- IrSbS(010) surface (space group Pca2₁), 18.1 Å film: HSE06 hybrid DFT surface energy per unit area 1.7 J m⁻²
- Sc₄BiTe₃ (space group Cmmm): DFT (PBEsol) ΘD (elastic) 258.9 K
- Sc₄AgZnGa₂ (space group R3̄m): HSE06 hybrid DFT mean density of states in a window of roughly ±0.4 eV centred on EF 0.492 states/eV per atom
- Ba₂IrO₄ (space group I4/mmm), v_O (q = 0) (next to 1 Ir), 35-atom cell: DFT (PBEsol) mean density of states in a window of roughly ±0.4 eV centred on EF 0.425 states/eV per atom
- Rh₂Sn(110) surface (space group Pnma), 10.0 Å film: r2SCAN meta-GGA surface energy per unit area 1.7 J m⁻²
- ZrCuGa(110) surface (space group F4̄3m), 10.5 Å film: DFT-LDA mean density of states in a window of roughly ±0.2 eV centred on EF 0.564 states/eV per atom
- Ca5InSi2 (space group Fmmm), neutral In vacancy, 32-atom cell, from the pure elements: PET-OMAD-S (machine-learned potential) defect formation energy 1.4 eV
- Nb3Te2 (space group I4/mmm): rev-vdW-DF2 mean density of states in a window of roughly ±0.4 eV centred on EF 0.562 states/eV per atom
- GaAl₃As₂P₂ (space group Pm), P_Al (q = 0) (site 3 of 3), 32-atom cell: r2SCAN meta-GGA calculated largest gap near EF 0.718 eV, calculated ε(lowest unoccupied) − ε(highest occupied) 0.323 eV
- TiPt₄S₁₀ (space group P3̄m1): r2SCAN+D3(BJ) lattice parameter a 3.524 angstrom, c lattice constant 26.32 angstrom
- RuIr₃ (space group Pm3̄m): r2SCAN meta-GGA lattice parameter a 3.827 angstrom
- Cu₃Ru₃NbIr (space group P3m1): PET-OMat-S (machine-learned potential) atomic volume 14 A^3/atom
- MgZrAg(110) surface (space group P4/nmm), 11.6 Å film: HSE06 hybrid DFT calculated VBM–CBM gap 0.0 eV
- CuAl₂Se₄ (space group I4̄2m): r2SCAN+D4 mean density of states in a window of roughly ±0.4 eV centred on EF 0.511 states/eV per atom
- MoCo₂Al(110) surface (space group P4/mmm), 7.6 Å film: PET-OMat-S (machine-learned potential) surface energy per unit area 2.6 J m⁻²
- Mg₄Sc₆HfZr (space group I4/mmm): r2SCAN meta-GGA formation energy 0.0 eV per atom
- NbPtPd₄ (space group Cmmm): r2SCAN+SOC mean density of states in a window of roughly ±0.2 eV centred on EF 0.649 states/eV per atom
- Sn₃Ge₇Si₂ (space group C2), v_Ge (q = 0) (site 3 of 6), 36-atom cell: r2SCAN meta-GGA mean density of states in a window of roughly ±0.4 eV centred on EF 0.173 states/eV per atom
- Mn₃Fe₄(100) surface (space group C2/m), 8.0 Å film: TM mean density of states in a window of roughly ±0.2 eV centred on EF 1.173 states/eV per atom, spin polarization near the Fermi level 40.95 %, max. atomic spin moment ms 2.789 μ_B
- PdTe (space group R3m), (11-20) surface, 11.0 Å film: r2SCAN+rVV10 (remark: doubtful: it includes the strain energy of another functional's geometry) surface energy per unit area 0.7 J m⁻²
- Ti₅Nb₃C₂N₆ (space group Pm), Sn_Nb (next to 1 C and 5 N), 1 in 6: r2SCAN meta-GGA lattice parameter a 5.320 angstrom, length of lattice vector b 3.085 angstrom, c lattice constant 10.15 angstrom, avg. dopant–NN distance (6 neighbors) 2.188 angstrom, atomic volume change ΔΩ/Ω0 1.230 %
- MgCd2Hg4Te7 (space group P1), In substituting for Hg (site 2 of 4), 1 in 8: revTPSS calculated ε(lowest unoccupied) − ε(highest occupied) 0.000 eV
- AlPSe₃ (space group C2/m), v_Se (q = 0) (next to 2 Al and 1 P), 30-atom cell: DD-r2SCANH (remark: doubtful: a hybrid seldom loses a moment, so this one has probably kept a false state from its start) calculated largest gap near EF 0.800 eV, net spin magnetisation per cell 0.000 μ_B, max. atomic spin moment ms 0.340 μ_B
- ScTi₂PtN (space group I4/mcm): r2SCAN meta-GGA mean density of states in a window of roughly ±0.4 eV centred on EF 0.499 states/eV per atom
- Sc3AuO (space group I4/mcm), neutral Au vacancy, 30-atom cell, from the pure elements: HSE06 hybrid DFT (remark: doubtful: it includes the strain energy of another functional's geometry) defect formation energy 4.4 eV
- Zr2TiGaC (space group Cmcm): DFT (PBEsol) formation energy -0.7 eV per atom
- Ba₂Sr₄Te₅S (space group P1̄): MACE-MPA-0 (machine-learned potential) formation energy -1.8 eV per atom
- Na₃NbS₂Se₂ (space group Fmm2), v_Nb (q = 0), 32-atom cell, from the pure elements: HSE06 hybrid DFT defect formation energy 4.7 eV
- RbKNaSb(110) surface (space group F4̄3m), 14.4 Å film: HSE06 hybrid DFT E_vac − E_VBM 2.4 eV
- Al₄PAsSb₂ (space group P3m1), v_Sb (q = 0) (site 2 of 2), 32-atom cell: HSE06 hybrid DFT (remark: doubtful) net spin magnetisation per cell 0.500 μ_B, max. atomic spin moment ms 0.041 μ_B
- Y₆FeIn₂ (space group P6̄2m), v_In (q = 0), 27-atom cell: DFT (PBEsol) mean outward relaxation of the nearest neighbours around the defect -0.098 angstrom, largest displacement magnitude among host-lattice atoms 0.574 angstrom
- BaVAsO₆ (space group P312): DFT (PBEsol) compression modulus 107 GPa